Computed values

formula	symmetry	theory	result
ZrS2	P21/m	r²SCAN	average volume of zirconium atoms by Bader partitioning 12.7 Å3; average volume of sulfur atoms by Bader partitioning 24.5 Å3
Th3P4-type La3S4	-	r²SCAN	average volume of lanthanum atoms by Bader partitioning 20.9 Å3; average volume of sulfur atoms by Bader partitioning 26.3 Å3
Sr8Al	I4/mmm	r²SCAN	average volume of strontium atoms by Bader partitioning 44.5 Å3; average volume of aluminum atoms by Bader partitioning 75.7 Å3
NpFe4P12	Im-3	r²SCAN	average volume of neptunium atoms by Bader partitioning 17.8 Å3; average volume of iron atoms by Bader partitioning 9.8 Å3; average volume of phosphorus atoms by Bader partitioning 14.6 Å3
Tl3SrZn2F9	P-3m1	r²SCAN	average volume of thallium atoms by Bader partitioning 27.2 Å3; average volume of strontium atoms by Bader partitioning 16.2 Å3; average volume of zinc atoms by Bader partitioning 8.5 Å3; average volume of fluorine atoms by Bader partitioning 14.0 Å3
changchengite (BiIrS)	-	r²SCAN	average volume of bismuth atoms by Bader partitioning 21.5 Å3; average volume of iridium atoms by Bader partitioning 19.3 Å3; average volume of sulfur atoms by Bader partitioning 18.4 Å3
K2Cd3Cl8	C2/m	r²SCAN+rVV10	average volume of potassium atoms by Bader partitioning 21.1 Å3; average volume of cadmium atoms by Bader partitioning 15.9 Å3; average volume of chlorine atoms by Bader partitioning 32.2 Å3
KTl3Be2F8	P-3m1	r²SCAN	average volume of potassium atoms by Bader partitioning 17.9 Å3; average volume of thallium atoms by Bader partitioning 29.0 Å3; average volume of beryllium atoms by Bader partitioning 1.3 Å3; average volume of fluorine atoms by Bader partitioning 15.4 Å3
Fr2KAs	P63/mmc	r²SCAN+rVV10	average volume of francium atoms by Bader partitioning 48.3 Å3; average volume of potassium atoms by Bader partitioning 25.7 Å3; average volume of arsenic atoms by Bader partitioning 57.1 Å3
In8Sn3	C2/m	r²SCAN	average volume of indium atoms by Bader partitioning 25.9 Å3; average volume of tin atoms by Bader partitioning 29.0 Å3
CaMnB4	Pbam	r²SCAN	average volume of calcium atoms by Bader partitioning 10.6 Å3; average volume of manganese atoms by Bader partitioning 9.8 Å3; average volume of boron atoms by Bader partitioning 9.4 Å3
CsTlGeTe3	P-1	r²SCAN+rVV10	average volume of cesium atoms by Bader partitioning 39.2 Å3; average volume of thallium atoms by Bader partitioning 34.8 Å3; average volume of germanium atoms by Bader partitioning 20.1 Å3; average volume of tellurium atoms by Bader partitioning 46.2 Å3
Ba2In2Sn2As	C2/m	r²SCAN	average volume of barium atoms by Bader partitioning 29.3 Å3; average volume of indium atoms by Bader partitioning 30.4 Å3; average volume of tin atoms by Bader partitioning 38.3 Å3; average volume of arsenic atoms by Bader partitioning 34.6 Å3
ZnV2O6	P-31m	r²SCAN	average volume of zinc atoms by Bader partitioning 8.7 Å3; average volume of vanadium atoms by Bader partitioning 6.1 Å3; average volume of oxygen atoms by Bader partitioning 11.5 Å3
TiBi4	P4/mcc	r²SCAN+rVV10	average volume of titanium atoms by Bader partitioning 12.4 Å3; average volume of bismuth atoms by Bader partitioning 33.4 Å3
AgCuVO4	I-4	r²SCAN+U	average volume of silver atoms by Bader partitioning 19.1 Å3; average volume of copper atoms by Bader partitioning 10.9 Å3; average volume of vanadium atoms by Bader partitioning 7.2 Å3; average volume of oxygen atoms by Bader partitioning 14.7 Å3